formula & space group & method & lightness in the CIE L*a*b* color space & a* coordinate in CIELAB color space & b* & CIELAB chroma C* \\
\hline
BLaPd$_{6}$ & R$\bar{3}$m, no. 166 & r2SCAN meta-GGA & 74 & 4 & 1 & 4 \\
DyPd2Si & Pnma & r2SCAN meta-GGA & 78 & -1 & 6 & 6 \\
Mg2Ir2Ge & C2/c & r2SCAN meta-GGA & 73 & -1 & 2 & 2 \\
NiRhZnIn & F-43m & r2SCAN meta-GGA & 77 & 0.00 & 4 & 4 \\